Relaxed structures from a DFT study of the reaction SbH2* → SbH* + H* (decomposition of an adsorbed fragment; the group's H moves to a surface Ge atom that is bonded to its site, and its Sb atom bonds to a surface Ge atom that is bonded to its site) at neighbouring atoms of two dimers in one row (Ge-SbH2 and Ge-H) on otherwise clean Ge(001)-2×1

They can include metastable forms and reference structures, such as a clean host or a free molecule. Learned potentials proposed many of the starting structures, and made any amorphous part.

A slab (Ge112H35Sb), relaxed in r2SCAN+rVV10 with the first 64 atoms held:
148
Lattice="16.001 0 0 0 16.001 0 0 0 25" pbc="T T F"
H 2 0.829 6
H 6 0.829 6
H 10.001 0.829 6
H 14.001 0.829 6
H 2 3.171 6
H 6 3.171 6
H 10.001 3.171 6
H 14.001 3.171 6
H 2 4.829 6
H 6 4.829 6
H 10.001 4.829 6
H 14.001 4.829 6
H 2 7.171 6
H 6 7.171 6
H 10.001 7.171 6
H 14.001 7.171 6
H 2 8.83 6
H 6 8.83 6
H 10.001 8.83 6
H 14.001 8.83 6
H 2 11.172 6
H 6 11.172 6
H 10.001 11.172 6
H 14.001 11.172 6
H 2 12.83 6
H 6 12.83 6
H 10.001 12.83 6
H 14.001 12.83 6
H 2 15.172 6
H 6 15.172 6
H 10.001 15.172 6
H 14.001 15.172 6
Ge 2 2 7
Ge 6 2 7
Ge 10.001 2 7
Ge 14.001 2 7
Ge 2 6 7
Ge 6 6 7
Ge 10.001 6 7
Ge 14.001 6 7
Ge 2 10.001 7
Ge 6 10.001 7
Ge 10.001 10.001 7
Ge 14.001 10.001 7
Ge 2 14.001 7
Ge 6 14.001 7
Ge 10.001 14.001 7
Ge 14.001 14.001 7
Ge 0 2 8.414
Ge 4 2 8.414
Ge 8.001 2 8.414
Ge 12.001 2 8.414
Ge 0 6 8.414
Ge 4 6 8.414
Ge 8.001 6 8.414
Ge 12.001 6 8.414
Ge 0 10.001 8.414
Ge 4 10.001 8.414
Ge 8.001 10.001 8.414
Ge 12.001 10.001 8.414
Ge 0 14.001 8.414
Ge 4 14.001 8.414
Ge 8.001 14.001 8.414
Ge 12.001 14.001 8.414
Ge 7.943 0.001 9.829
Ge 12.01 0.004 9.826
Ge 15.935 0 9.825
Ge 4.056 3.997 9.817
Ge 7.982 4.001 9.82
Ge 12.065 3.999 9.82
Ge 15.987 3.999 9.822
Ge 4.012 8.001 9.824
Ge 7.941 8.002 9.82
Ge 12.02 8 9.819
Ge 15.938 8.002 9.823
Ge 4.066 12.003 9.821
Ge 7.993 11.997 9.833
Ge 12.061 11.999 9.826
Ge 15.991 12.003 9.825
Ge 4.018 15.999 9.829
Ge 2.029 3.999 11.143
Ge 10.03 3.988 11.134
Ge 1.967 8.002 11.146
Ge 9.978 8.015 11.134
Ge 2.036 12.004 11.144
Ge 1.966 15.999 11.143
Ge 10.041 12.009 11.164
Ge 9.973 15.989 11.157
Ge 6.02 3.985 11.317
Ge 14.031 3.993 11.325
Ge 5.974 8.012 11.324
Ge 13.971 8.008 11.329
Ge 6.026 12.014 11.33
Ge 14.032 12.013 11.323
Ge 5.976 15.987 11.337
Ge 13.966 15.999 11.33
Ge 1.997 1.999 12.53
Ge 10.004 2.005 12.539
Ge 1.995 5.999 12.532
Ge 9.999 6.004 12.494
Ge 1.997 10.003 12.533
Ge 9.974 9.986 12.54
Ge 1.997 14.002 12.54
Ge 9.969 14.006 12.553
Ge 5.993 1.993 12.791
Ge 13.995 1.998 12.794
Ge 5.959 5.993 12.754
Ge 14.009 5.996 12.774
Ge 5.985 10.011 12.785
Ge 13.998 10.015 12.784
Ge 6.026 13.998 12.819
Ge 13.976 14.004 12.797
Ge 8.06 5.996 14.047
Ge 8.076 1.827 14.132
Ge 0.084 1.867 14.126
Ge 3.906 2.124 14.127
Ge 11.909 2.123 14.139
Ge 3.902 5.869 14.132
Ge 11.911 5.858 14.087
Ge 0.084 6.126 14.126
Ge 0.082 9.879 14.123
Ge 3.907 10.139 14.133
Ge 8.082 10.068 14.087
Ge 11.915 10.224 14.122
Ge 3.919 13.869 14.128
Ge 11.888 13.865 14.137
Ge 0.072 14.133 14.124
Ge 8.122 14.051 14.146
Ge 9.006 3.928 14.936
Ge 0.983 3.996 14.913
Ge 3.012 8.007 14.91
Ge 11.189 8.042 14.872
Ge 0.976 12.008 14.915
Ge 3.009 15.993 14.914
Ge 10.986 15.994 14.907
Ge 8.721 8.014 15.279
Ge 8.803 12.028 15.375
Ge 3.375 3.995 15.744
Ge 11.4 4.013 15.743
Ge 0.619 8.004 15.734
Ge 3.367 12.009 15.746
Ge 0.618 15.998 15.74
Ge 8.607 15.958 15.726
Ge 11.349 12.028 15.791
H 8.086 11.978 16.744
H 6.583 7.458 17.527
Sb 8.178 7.989 17.868
H 8.717 6.362 17.968

A slab (Ge112H35Sb), relaxed in r2SCAN+rVV10 with the first 64 atoms held:
148
Lattice="16.001 0 0 0 16.001 0 0 0 25" pbc="T T F"
H 2 0.829 6
H 6 0.829 6
H 10.001 0.829 6
H 14.001 0.829 6
H 2 3.171 6
H 6 3.171 6
H 10.001 3.171 6
H 14.001 3.171 6
H 2 4.829 6
H 6 4.829 6
H 10.001 4.829 6
H 14.001 4.829 6
H 2 7.171 6
H 6 7.171 6
H 10.001 7.171 6
H 14.001 7.171 6
H 2 8.83 6
H 6 8.83 6
H 10.001 8.83 6
H 14.001 8.83 6
H 2 11.172 6
H 6 11.172 6
H 10.001 11.172 6
H 14.001 11.172 6
H 2 12.83 6
H 6 12.83 6
H 10.001 12.83 6
H 14.001 12.83 6
H 2 15.172 6
H 6 15.172 6
H 10.001 15.172 6
H 14.001 15.172 6
Ge 2 2 7
Ge 6 2 7
Ge 10.001 2 7
Ge 14.001 2 7
Ge 2 6 7
Ge 6 6 7
Ge 10.001 6 7
Ge 14.001 6 7
Ge 2 10.001 7
Ge 6 10.001 7
Ge 10.001 10.001 7
Ge 14.001 10.001 7
Ge 2 14.001 7
Ge 6 14.001 7
Ge 10.001 14.001 7
Ge 14.001 14.001 7
Ge 0 2 8.414
Ge 4 2 8.414
Ge 8.001 2 8.414
Ge 12.001 2 8.414
Ge 0 6 8.414
Ge 4 6 8.414
Ge 8.001 6 8.414
Ge 12.001 6 8.414
Ge 0 10.001 8.414
Ge 4 10.001 8.414
Ge 8.001 10.001 8.414
Ge 12.001 10.001 8.414
Ge 0 14.001 8.414
Ge 4 14.001 8.414
Ge 8.001 14.001 8.414
Ge 12.001 14.001 8.414
Ge 4.056 0.003 9.817
Ge 7.981 -0.001 9.821
Ge 12.062 0 9.821
Ge 15.987 0.002 9.821
Ge 4.016 4.002 9.829
Ge 7.942 4 9.829
Ge 12.01 3.995 9.825
Ge 15.935 4.001 9.825
Ge 4.064 7.998 9.822
Ge 7.991 8.004 9.833
Ge 12.059 8.002 9.825
Ge 15.99 7.999 9.825
Ge 4.014 12 9.825
Ge 7.943 12 9.821
Ge 12.023 12.002 9.817
Ge 15.941 12 9.822
Ge 2.028 0.004 11.143
Ge 10.028 0.006 11.139
Ge 1.966 4.006 11.145
Ge 2.035 8 11.146
Ge 1.969 11.998 11.147
Ge 9.983 11.982 11.133
Ge 9.973 4.005 11.154
Ge 10.039 7.988 11.164
Ge 6.019 0.014 11.317
Ge 14.031 0.01 11.323
Ge 5.973 4.016 11.337
Ge 13.965 4.005 11.328
Ge 6.024 7.989 11.33
Ge 14.03 7.99 11.322
Ge 5.976 11.991 11.326
Ge 13.973 11.997 11.326
Ge 1.995 2.003 12.532
Ge 10.003 1.991 12.542
Ge 1.996 6.003 12.543
Ge 1.997 9.999 12.54
Ge 9.978 10.01 12.537
Ge 1.996 14.003 12.528
Ge 9.999 13.988 12.499
Ge 9.97 5.989 12.551
Ge 5.989 2.008 12.787
Ge 13.995 2.006 12.79
Ge 6.02 6.006 12.82
Ge 13.972 5.998 12.796
Ge 5.984 9.99 12.786
Ge 13.996 9.99 12.778
Ge 5.96 14.009 12.759
Ge 14.012 14.008 12.772
Ge 3.905 1.879 14.128
Ge 11.91 1.894 14.137
Ge 0.081 2.132 14.127
Ge 8.069 2.181 14.133
Ge 0.066 5.866 14.122
Ge 8.119 5.949 14.137
Ge 3.916 6.137 14.135
Ge 11.887 6.15 14.139
Ge 11.915 9.8 14.118
Ge 3.909 9.863 14.141
Ge 8.085 9.933 14.082
Ge 0.075 10.122 14.121
Ge 0.085 13.873 14.124
Ge 8.06 14.009 14.054
Ge 3.899 14.132 14.131
Ge 11.916 14.16 14.088
Ge 0.981 0.003 14.912
Ge 9.01 0.083 14.93
Ge 3.007 4.011 14.916
Ge 10.984 4.023 14.907
Ge 0.965 7.991 14.911
Ge 3.008 11.995 14.913
Ge 11.205 11.981 14.889
Ge 8.731 11.986 15.26
Ge 8.797 7.97 15.379
Ge 3.372 0.007 15.743
Ge 11.402 0.005 15.739
Ge 0.615 4.002 15.74
Ge 8.606 4.049 15.726
Ge 0.612 11.995 15.734
Ge 3.354 7.995 15.752
Ge 11.351 7.992 15.789
H 8.401 12.036 16.761
H 6.027 7.923 16.952
Sb 7.554 8.148 17.713
H 7.713 6.46 17.967

A slab (Ge112H37Sb), relaxed in r2SCAN+rVV10 with the first 64 atoms held:
150
Lattice="16.001 0 0 0 16.001 0 0 0 25" pbc="T T F"
H 2 0.829 6
H 6 0.829 6
H 10.001 0.829 6
H 14.001 0.829 6
H 2 3.171 6
H 6 3.171 6
H 10.001 3.171 6
H 14.001 3.171 6
H 2 4.829 6
H 6 4.829 6
H 10.001 4.829 6
H 14.001 4.829 6
H 2 7.171 6
H 6 7.171 6
H 10.001 7.171 6
H 14.001 7.171 6
H 2 8.83 6
H 6 8.83 6
H 10.001 8.83 6
H 14.001 8.83 6
H 2 11.172 6
H 6 11.172 6
H 10.001 11.172 6
H 14.001 11.172 6
H 2 12.83 6
H 6 12.83 6
H 10.001 12.83 6
H 14.001 12.83 6
H 2 15.172 6
H 6 15.172 6
H 10.001 15.172 6
H 14.001 15.172 6
Ge 2 2 7
Ge 6 2 7
Ge 10.001 2 7
Ge 14.001 2 7
Ge 2 6 7
Ge 6 6 7
Ge 10.001 6 7
Ge 14.001 6 7
Ge 2 10.001 7
Ge 6 10.001 7
Ge 10.001 10.001 7
Ge 14.001 10.001 7
Ge 2 14.001 7
Ge 6 14.001 7
Ge 10.001 14.001 7
Ge 14.001 14.001 7
Ge 0 2 8.414
Ge 4 2 8.414
Ge 8.001 2 8.414
Ge 12.001 2 8.414
Ge 0 6 8.414
Ge 4 6 8.414
Ge 8.001 6 8.414
Ge 12.001 6 8.414
Ge 0 10.001 8.414
Ge 4 10.001 8.414
Ge 8.001 10.001 8.414
Ge 12.001 10.001 8.414
Ge 0 14.001 8.414
Ge 4 14.001 8.414
Ge 8.001 14.001 8.414
Ge 12.001 14.001 8.414
Ge 4.058 0.001 9.821
Ge 7.986 0.004 9.821
Ge 12.058 0.001 9.825
Ge 15.981 0 9.828
Ge 4.018 4 9.828
Ge 7.942 4 9.826
Ge 12.014 3.996 9.821
Ge 15.942 4 9.822
Ge 4.06 7.999 9.823
Ge 7.98 7.999 9.82
Ge 12.048 8 9.822
Ge 15.985 8.001 9.828
Ge 4.015 12 9.826
Ge 7.953 12.001 9.822
Ge 12.022 12.003 9.818
Ge 15.941 12.001 9.824
Ge 2.029 0 11.144
Ge 10.025 -0.001 11.146
Ge 1.97 4.001 11.145
Ge 9.976 4 11.146
Ge 2.031 8.001 11.149
Ge 10.016 8.001 11.142
Ge 1.97 11.999 11.148
Ge 9.987 12 11.14
Ge 6.027 0.007 11.321
Ge 5.976 4.007 11.336
Ge 13.972 3.995 11.322
Ge 6.026 7.993 11.328
Ge 14.016 8.006 11.324
Ge 5.982 11.995 11.321
Ge 13.974 12.008 11.329
Ge 14.022 15.994 11.338
Ge 1.999 2 12.534
Ge 10.002 2 12.544
Ge 2.001 6 12.539
Ge 9.967 5.996 12.514
Ge 2.001 10 12.543
Ge 10.006 10.001 12.501
Ge 1.999 14.002 12.535
Ge 10.035 14.004 12.511
Ge 5.996 2.001 12.791
Ge 14.003 2.001 12.792
Ge 6.015 6.001 12.807
Ge 14.01 5.998 12.774
Ge 5.997 9.999 12.782
Ge 14 10.003 12.786
Ge 5.985 14.003 12.77
Ge 13.982 14 12.809
Ge 8.121 9.995 14.049
Ge 3.91 1.874 14.129
Ge 11.92 1.858 14.145
Ge 0.087 2.126 14.13
Ge 8.078 2.151 14.141
Ge 0.084 5.867 14.132
Ge 8.122 5.909 14.115
Ge 11.901 6.025 14.073
Ge 3.919 6.132 14.132
Ge 3.919 9.869 14.138
Ge 11.881 10.007 14.067
Ge 0.082 10.13 14.132
Ge 0.082 13.867 14.128
Ge 8.095 13.979 14.062
Ge 3.912 14.133 14.131
Ge 11.874 14.093 14.122
Ge 9.04 0.054 14.935
Ge 3.013 4.005 14.917
Ge 10.953 3.953 14.938
Ge 0.978 7.999 14.917
Ge 3.018 12 14.917
Ge 0.985 15.995 14.914
Ge 8.695 7.976 15.325
Ge 11.197 8.014 15.331
Ge 8.784 11.989 15.321
Ge 11.278 12.028 15.311
Ge 3.376 0.003 15.745
Ge 0.62 3.996 15.745
Ge 8.572 4.032 15.741
Ge 3.371 7.997 15.748
Ge 0.627 12.001 15.744
Ge 11.422 15.976 15.739
H 11.758 7.992 16.765
H 8.218 12.007 16.751
H 11.776 11.991 16.767
H 6.149 8.029 17.159
Sb 7.746 8.165 17.783
H 7.845 6.465 17.984

A slab (Ge112H35Sb), relaxed in r2SCAN+rVV10 with the first 64 atoms held:
148
Lattice="16.001 0 0 0 16.001 0 0 0 25" pbc="T T F"
H 2 0.829 6
H 6 0.829 6
H 10.001 0.829 6
H 14.001 0.829 6
H 2 3.171 6
H 6 3.171 6
H 10.001 3.171 6
H 14.001 3.171 6
H 2 4.829 6
H 6 4.829 6
H 10.001 4.829 6
H 14.001 4.829 6
H 2 7.171 6
H 6 7.171 6
H 10.001 7.171 6
H 14.001 7.171 6
H 2 8.83 6
H 6 8.83 6
H 10.001 8.83 6
H 14.001 8.83 6
H 2 11.172 6
H 6 11.172 6
H 10.001 11.172 6
H 14.001 11.172 6
H 2 12.83 6
H 6 12.83 6
H 10.001 12.83 6
H 14.001 12.83 6
H 2 15.172 6
H 6 15.172 6
H 10.001 15.172 6
H 14.001 15.172 6
Ge 2 2 7
Ge 6 2 7
Ge 10.001 2 7
Ge 14.001 2 7
Ge 2 6 7
Ge 6 6 7
Ge 10.001 6 7
Ge 14.001 6 7
Ge 2 10.001 7
Ge 6 10.001 7
Ge 10.001 10.001 7
Ge 14.001 10.001 7
Ge 2 14.001 7
Ge 6 14.001 7
Ge 10.001 14.001 7
Ge 14.001 14.001 7
Ge 0 2 8.414
Ge 4 2 8.414
Ge 8.001 2 8.414
Ge 12.001 2 8.414
Ge 0 6 8.414
Ge 4 6 8.414
Ge 8.001 6 8.414
Ge 12.001 6 8.414
Ge 0 10.001 8.414
Ge 4 10.001 8.414
Ge 8.001 10.001 8.414
Ge 12.001 10.001 8.414
Ge 0 14.001 8.414
Ge 4 14.001 8.414
Ge 8.001 14.001 8.414
Ge 12.001 14.001 8.414
Ge 4.055 0.003 9.818
Ge 7.981 -0.001 9.821
Ge 12.061 -0.001 9.821
Ge 15.986 0.002 9.821
Ge 4.015 4.002 9.829
Ge 7.942 4 9.83
Ge 12.01 3.995 9.824
Ge 15.935 4.001 9.825
Ge 4.064 7.999 9.822
Ge 7.992 8.004 9.833
Ge 12.059 8.002 9.825
Ge 15.991 8 9.825
Ge 4.014 11.999 9.825
Ge 7.944 12 9.822
Ge 12.023 12.002 9.817
Ge 15.941 12 9.823
Ge 2.027 0.003 11.143
Ge 10.027 0.004 11.139
Ge 1.965 4.004 11.146
Ge 2.036 7.998 11.145
Ge 1.97 11.997 11.147
Ge 9.983 11.984 11.133
Ge 9.974 4.002 11.155
Ge 10.04 7.986 11.164
Ge 6.018 0.014 11.317
Ge 14.03 0.01 11.324
Ge 5.973 4.015 11.337
Ge 13.965 4.004 11.328
Ge 6.025 7.988 11.329
Ge 14.031 7.991 11.322
Ge 5.976 11.991 11.326
Ge 13.972 11.998 11.326
Ge 1.995 2.001 12.534
Ge 10 1.989 12.541
Ge 1.997 6.002 12.542
Ge 1.998 9.997 12.54
Ge 9.978 10.009 12.535
Ge 1.995 14.002 12.528
Ge 9.997 13.989 12.501
Ge 9.969 5.986 12.551
Ge 5.989 2.007 12.788
Ge 13.993 2.006 12.79
Ge 6.019 6.005 12.819
Ge 13.973 5.999 12.795
Ge 5.984 9.99 12.785
Ge 13.996 9.991 12.777
Ge 5.959 14.01 12.759
Ge 14.011 14.009 12.773
Ge 3.905 1.878 14.129
Ge 11.906 1.896 14.135
Ge 0.078 2.135 14.128
Ge 8.069 2.177 14.132
Ge 0.067 5.869 14.121
Ge 8.118 5.945 14.138
Ge 3.916 6.135 14.135
Ge 11.888 6.153 14.14
Ge 11.914 9.804 14.115
Ge 3.91 9.863 14.141
Ge 8.086 9.932 14.081
Ge 0.074 10.125 14.121
Ge 0.086 13.877 14.123
Ge 8.058 14.009 14.057
Ge 3.897 14.133 14.131
Ge 11.917 14.164 14.091
Ge 0.979 0.007 14.914
Ge 9.007 0.08 14.936
Ge 3.008 4.01 14.917
Ge 10.982 4.027 14.905
Ge 0.966 7.995 14.908
Ge 3.008 11.995 14.912
Ge 11.203 11.985 14.888
Ge 8.73 11.985 15.261
Ge 8.794 7.969 15.378
Ge 3.371 0.007 15.745
Ge 11.401 0.009 15.743
Ge 0.615 4.006 15.74
Ge 8.605 4.046 15.726
Ge 0.613 11.999 15.733
Ge 3.356 7.995 15.753
Ge 11.349 7.995 15.785
H 8.403 12.034 16.763
H 6.017 7.995 16.944
Sb 7.55 8.153 17.712
H 7.645 6.456 17.937

A slab (Ge112H35Sb), relaxed in r2SCAN+rVV10 with the first 64 atoms held:
148
Lattice="16.001 0 0 0 16.001 0 0 0 25" pbc="T T F"
H 2 0.829 6
H 6 0.829 6
H 10.001 0.829 6
H 14.001 0.829 6
H 2 3.171 6
H 6 3.171 6
H 10.001 3.171 6
H 14.001 3.171 6
H 2 4.829 6
H 6 4.829 6
H 10.001 4.829 6
H 14.001 4.829 6
H 2 7.171 6
H 6 7.171 6
H 10.001 7.171 6
H 14.001 7.171 6
H 2 8.83 6
H 6 8.83 6
H 10.001 8.83 6
H 14.001 8.83 6
H 2 11.172 6
H 6 11.172 6
H 10.001 11.172 6
H 14.001 11.172 6
H 2 12.83 6
H 6 12.83 6
H 10.001 12.83 6
H 14.001 12.83 6
H 2 15.172 6
H 6 15.172 6
H 10.001 15.172 6
H 14.001 15.172 6
Ge 2 2 7
Ge 6 2 7
Ge 10.001 2 7
Ge 14.001 2 7
Ge 2 6 7
Ge 6 6 7
Ge 10.001 6 7
Ge 14.001 6 7
Ge 2 10.001 7
Ge 6 10.001 7
Ge 10.001 10.001 7
Ge 14.001 10.001 7
Ge 2 14.001 7
Ge 6 14.001 7
Ge 10.001 14.001 7
Ge 14.001 14.001 7
Ge 0 2 8.414
Ge 4 2 8.414
Ge 8.001 2 8.414
Ge 12.001 2 8.414
Ge 0 6 8.414
Ge 4 6 8.414
Ge 8.001 6 8.414
Ge 12.001 6 8.414
Ge 0 10.001 8.414
Ge 4 10.001 8.414
Ge 8.001 10.001 8.414
Ge 12.001 10.001 8.414
Ge 0 14.001 8.414
Ge 4 14.001 8.414
Ge 8.001 14.001 8.414
Ge 12.001 14.001 8.414
Ge 4.056 0.002 9.82
Ge 7.984 0.002 9.821
Ge 12.057 0 9.826
Ge 15.982 0 9.827
Ge 4.017 4 9.826
Ge 7.942 4 9.825
Ge 12.015 3.996 9.82
Ge 15.944 4 9.821
Ge 4.06 7.999 9.822
Ge 7.981 8 9.823
Ge 12.048 8.001 9.825
Ge 15.986 8.001 9.826
Ge 4.016 12.001 9.825
Ge 7.954 11.999 9.827
Ge 12.022 12.002 9.82
Ge 15.942 12.002 9.823
Ge 2.028 0.001 11.144
Ge 1.971 4.001 11.146
Ge 9.978 3.997 11.144
Ge 2.031 8 11.147
Ge 1.971 12 11.147
Ge 10.023 15.998 11.148
Ge 10.02 7.997 11.153
Ge 9.992 11.994 11.151
Ge 6.023 0.01 11.319
Ge 5.974 4.006 11.334
Ge 13.974 3.993 11.318
Ge 6.023 7.992 11.329
Ge 14.02 8.004 11.322
Ge 5.979 11.998 11.323
Ge 13.976 12.011 11.328
Ge 14.023 15.999 11.334
Ge 1.999 2 12.534
Ge 9.999 1.997 12.538
Ge 2.001 6.001 12.538
Ge 9.956 5.993 12.521
Ge 2 9.999 12.54
Ge 9.978 9.994 12.528
Ge 1.998 14.002 12.534
Ge 10.024 13.997 12.52
Ge 5.996 2.002 12.791
Ge 14.001 2.003 12.79
Ge 6.009 5.998 12.806
Ge 14.015 5.997 12.769
Ge 5.985 9.999 12.781
Ge 14.008 10.003 12.78
Ge 5.979 14.008 12.768
Ge 13.987 14.005 12.804
Ge 3.91 1.874 14.13
Ge 11.915 1.872 14.132
Ge 0.086 2.129 14.129
Ge 8.079 2.154 14.136
Ge 0.085 5.867 14.13
Ge 8.109 5.9 14.119
Ge 11.913 6.039 14.074
Ge 3.916 6.133 14.133
Ge 3.912 9.87 14.138
Ge 8.088 9.992 14.072
Ge 11.903 10.009 14.077
Ge 0.083 10.133 14.13
Ge 0.083 13.872 14.126
Ge 8.081 13.985 14.071
Ge 3.909 14.135 14.132
Ge 11.886 14.115 14.12
Ge 0.984 -0.001 14.916
Ge 9.037 0.057 14.932
Ge 3.013 4.005 14.918
Ge 10.961 3.969 14.928
Ge 0.975 8 14.914
Ge 3.014 12.002 14.917
Ge 8.68 7.969 15.325
Ge 8.778 11.991 15.32
Ge 11.288 12.039 15.307
Ge 11.208 8.017 15.355
Ge 3.376 0.005 15.745
Ge 0.62 3.998 15.745
Ge 8.58 4.029 15.744
Ge 3.367 7.998 15.749
Ge 0.621 12.004 15.742
Ge 11.419 15.995 15.731
H 8.215 12.017 16.752
H 6.13 8.025 17.15
Sb 7.725 8.141 17.784
H 7.807 6.437 17.962

A slab (Ge112H37Sb), relaxed in r2SCAN+rVV10 with the first 64 atoms held:
150
Lattice="16.001 0 0 0 16.001 0 0 0 25" pbc="T T F"
H 2 0.829 6
H 6 0.829 6
H 10.001 0.829 6
H 14.001 0.829 6
H 2 3.171 6
H 6 3.171 6
H 10.001 3.171 6
H 14.001 3.171 6
H 2 4.829 6
H 6 4.829 6
H 10.001 4.829 6
H 14.001 4.829 6
H 2 7.171 6
H 6 7.171 6
H 10.001 7.171 6
H 14.001 7.171 6
H 2 8.83 6
H 6 8.83 6
H 10.001 8.83 6
H 14.001 8.83 6
H 2 11.172 6
H 6 11.172 6
H 10.001 11.172 6
H 14.001 11.172 6
H 2 12.83 6
H 6 12.83 6
H 10.001 12.83 6
H 14.001 12.83 6
H 2 15.172 6
H 6 15.172 6
H 10.001 15.172 6
H 14.001 15.172 6
Ge 2 2 7
Ge 6 2 7
Ge 10.001 2 7
Ge 14.001 2 7
Ge 2 6 7
Ge 6 6 7
Ge 10.001 6 7
Ge 14.001 6 7
Ge 2 10.001 7
Ge 6 10.001 7
Ge 10.001 10.001 7
Ge 14.001 10.001 7
Ge 2 14.001 7
Ge 6 14.001 7
Ge 10.001 14.001 7
Ge 14.001 14.001 7
Ge 0 2 8.414
Ge 4 2 8.414
Ge 8.001 2 8.414
Ge 12.001 2 8.414
Ge 0 6 8.414
Ge 4 6 8.414
Ge 8.001 6 8.414
Ge 12.001 6 8.414
Ge 0 10.001 8.414
Ge 4 10.001 8.414
Ge 8.001 10.001 8.414
Ge 12.001 10.001 8.414
Ge 0 14.001 8.414
Ge 4 14.001 8.414
Ge 8.001 14.001 8.414
Ge 12.001 14.001 8.414
Ge 4.06 0.001 9.822
Ge 7.987 0.004 9.822
Ge 12.06 0.001 9.826
Ge 15.982 0 9.828
Ge 4.013 3.997 9.82
Ge 7.954 4.002 9.833
Ge 12.002 4 9.83
Ge 15.948 3.996 9.814
Ge 4.062 7.999 9.822
Ge 7.976 7.999 9.819
Ge 12.054 8 9.823
Ge 15.987 8.001 9.825
Ge 4.01 12.004 9.819
Ge 7.965 11.997 9.831
Ge 12.01 11.999 9.827
Ge 15.947 12.005 9.816
Ge 2.03 0 11.143
Ge 10.027 0 11.148
Ge 1.971 4 11.143
Ge 2.032 8.003 11.144
Ge 10.016 8.003 11.136
Ge 1.97 12.003 11.146
Ge 9.974 4.036 11.191
Ge 9.987 11.965 11.185
Ge 6.029 0.006 11.324
Ge 5.971 3.993 11.316
Ge 13.981 3.981 11.302
Ge 6.024 7.993 11.331
Ge 14.023 8.005 11.322
Ge 5.976 12.008 11.301
Ge 13.983 12.021 11.308
Ge 14.024 15.993 11.337
Ge 2.001 2 12.532
Ge 2.004 6.001 12.532
Ge 2.004 10.002 12.537
Ge 2.001 14.004 12.535
Ge 10.037 14.001 12.515
Ge 9.999 2.005 12.551
Ge 9.966 6.053 12.572
Ge 10 9.946 12.564
Ge 14.029 5.975 12.744
Ge 5.997 2.001 12.79
Ge 14.008 1.999 12.788
Ge 6.007 5.974 12.781
Ge 5.986 10.024 12.756
Ge 14.019 10.026 12.754
Ge 5.986 14.001 12.77
Ge 13.985 13.999 12.807
Ge 11.928 1.848 14.143
Ge 3.912 1.873 14.129
Ge 0.091 2.126 14.129
Ge 8.078 2.151 14.147
Ge 0.087 5.865 14.121
Ge 8.083 5.909 14.13
Ge 11.946 6.009 14.059
Ge 3.923 6.128 14.118
Ge 3.921 9.874 14.125
Ge 8.074 10.003 14.066
Ge 11.931 10.012 14.063
Ge 0.084 10.132 14.122
Ge 0.084 13.867 14.128
Ge 8.098 13.98 14.065
Ge 3.913 14.131 14.132
Ge 11.877 14.09 14.124
Ge 9.04 0.053 14.94
Ge 10.975 3.942 14.947
Ge 3.014 4.005 14.911
Ge 0.976 7.999 14.906
Ge 3.017 11.998 14.916
Ge 0.987 15.994 14.916
Ge 8.787 11.99 15.327
Ge 11.286 12.022 15.315
Ge 8.049 7.983 15.433
Ge 11.906 8.009 15.464
Ge 3.38 0.003 15.744
Ge 0.623 3.999 15.741
Ge 8.591 4.032 15.745
Ge 3.378 7.998 15.732
Ge 0.625 11.998 15.74
Ge 11.426 15.97 15.745
H 6.726 8.018 16.234
H 13.239 7.987 16.245
H 8.229 12.014 16.761
H 11.778 11.983 16.773
Sb 9.966 8.131 17.243
H 9.966 6.423 17.442
